DFT results

At the DFT-LDA level, Sn₂AsPCl₂ (Pm) (remark: doubtful: it includes the strain energy of another functional's geometry) shows a ΔEf of -0.40 eV/atom.

At the r2SCAN meta-GGA level, LaGe2NbO8 (I-4m2) shows a ΔEf of -2.47 eV/atom.

At the MACE-MPA-0 (machine-learned potential) level, HfNb₂MnP₂ (Pmn2₁) shows a ΔEf of -0.76 eV/atom.

At the DFT (PBE) level, InGaAlAs₃ (P3m1) (remark: doubtful: it includes the strain energy of another functional's geometry) shows a ΔEf of -0.31 eV/atom.